Simulation summary

## hafnon (HfSiO4), Ru substitutional on Si
DD-RSH-CAM results
remark: less sure for a partly filled d or f shell; the carriers may be the host's own; a charge may not be stable
transition level above valence band (+3/+2): 0.75 eV
transition level below conduction band (+3/+2): 8.14 eV

## corundum (Al2O3), Si substitutional on Al complexed with a Hf substitutional on Al, energetically preferred configuration in each charge state
DD-r²SCAN results
remark: the pair may not be bound; its two charges lie on unlike sites or axes; not checked against measurements
transition level above valence band (+2/0): 6.73 eV
pressure coefficient of the transition level's height above the valence band (+2/0): 25 meV/GPa
pressure coefficient of the transition level's depth below the conduction band (+2/0): 26 meV/GPa

## O interstitial in amorphous In-Ga-Zn-O (In:Ga:Zn = 1:1:2), site hosting a peroxide anion at net defect charge 0, cation–O distances 1.94 Å (Ga), 1.98 and 2.24 Å (both Zn) for one atom, 2.09 and 2.22 Å (both Zn) for the other
r²SCAN results
remark: a learned potential made the glass; not checked against measurements, and a related check on crystals missed; a single hole may be bound too weakly; one site in one model
transition level above valence band (-1/-2): 0.52 eV

## triclinic ordered GeSe0.25S0.75 (P-1, no. 2), Al substitutional on Ge, ordered alloy, Wyckoff position 2i, coordinated by 3 S at an average distance of 2.44 Å
G0W0 from r²SCAN + r²SCAN+rVV10 relaxation energies results
remark: a charge may not be stable; not converged with the cell's size; not checked against measurements
transition level above valence band (0/-1): 0.91 eV

## zinc-blende GaAs (F-43m, no. 216), interstitial Pt, μ_tot(q = +1) = 1 μB, μ_tot(q = 0) = 0 μB
HSE06 results
transition level above valence band (+1/0): 0.22 eV
transition level below conduction band (+1/0): 1.13 eV

## orthorhombic Sb2Se3 (Pnma), interstitial Ru
HSE06 results
remark: a lower state may be missing; less sure for a partly filled d or f shell; this method missed its lab check
transition level above valence band (+3/+2): 0.34 eV
transition level below conduction band (+3/+2): 1.10 eV
transition level above valence band (+2/-2): 1.05 eV
transition level below conduction band (+2/-2): 0.39 eV

## rhombohedral ZnInGaO4 (R3m, no. 160), Ba substitutional on In
DD-RSH-CAM results
remark: the host's gap may be too wide; this method missed its lab check
transition level above valence band (+1/-1): 1.94 eV
transition level below conduction band (+1/-1): 2.54 eV

## In3AlAs4 (P-43m), Ag on Al's site, an ordered alloy
HSE06 results
remark: spin-orbit coupling matters here, and is left out; less sure for a partly filled d or f shell
transition level above valence band (-1/-2): 0.50 eV
transition level below conduction band (-1/-2): 0.54 eV

## HfZrO4 (Pc), S on O's site, on the O site with 2 Hf + 2 Zr neighbours at a mean 2.19 Å, net spin 0 μB at charge +6 and 1 μB at charge +5
HISS results
remark: it has rearranged away from the named sites; one charge is never the lowest (negative U); an unsure charge correction; a lower structure may be missing; this method missed its lab check
transition level above valence band (+6/+5): 3.70 eV
transition level below conduction band (+6/+5): 2.79 eV

## normal spinel MgAl2O4, Pd substitutional on Al
r²SCAN with HSE06 band edges results
remark: less sure for a partly filled d or f shell; an unsure finite-size correction; the host's gap may be too narrow
transition level above valence band (-2/-3): 6.42 eV
transition level below conduction band (-2/-3): 0.76 eV

## tetragonal SnO, O vacancy, μ_tot(q = +1) = 1 μB, μ_tot(q = 0) = 0 μB
HISS results
remark: one charge is never the lowest (negative U); this method missed its lab check
transition level above valence band (+1/0): 0.29 eV
transition level below conduction band (+1/0): 0.65 eV

## an extra Co atom in amorphous TeO2, mean over cells' lowest sites
HSE06 on r²SCAN geometries results
remark: not checked against measurements; a learned potential made the glass
transition level above valence band (+3/+2): 0.58 eV
transition level above valence band (+2/0): 2.30 eV

## cubic ordered Mg0.25Zn0.75Se (P-43m, no. 215), Ti substitutional on Zn, ordered alloy
DD-RSH-CAM results
remark: less sure for a partly filled d or f shell; this method missed its lab check
transition level above valence band (+2/+1): 0.37 eV
transition level below conduction band (+2/+1): 3.00 eV
transition level above valence band (+1/0): 1.77 eV
transition level below conduction band (+1/0): 1.60 eV

## excess Rh atom in non-crystalline MgAl2O4, mean of per-cell minimum-energy sites
PBEsol on r²SCAN geometries results
remark: not checked against measurements; a learned potential made the glass
transition level above valence band (+3/+2): 0.73 eV
transition level above valence band (+2/0): 1.66 eV
transition level above valence band (0/-1): 2.21 eV

## tetragonal ordered Ga0.5Al0.5Sb (P-4m2, no. 115), Re substitutional on Ga, ordered alloy
DD-RSH-CAM results
remark: spin-orbit coupling matters here, and is left out; less sure for a partly filled d or f shell; a charge may not be stable
transition level above valence band (0/-1): 1.13 eV
transition level below conduction band (0/-1): 0.03 eV

## 1T-HfS2, Cu substitutional on Hf
G0W0 from r²SCAN + r²SCAN+rVV10 relaxation energies results
remark: less sure for a partly filled d or f shell; a charge may not be stable; a doubtful quasiparticle; not converged with the cell's size; not checked against measurements
transition level above valence band (+1/0): 0.13 eV